Calculated properties

As measured, unstrained HfO2 (phase not stated) has a band gap of 5.8 eV (approximate). We ran HSE06@PBE on cotunnite HfO2 (space group Pnma) (-2% biaxial strain in the (010) plane) and found that its calculated bandgap is 5.5 eV.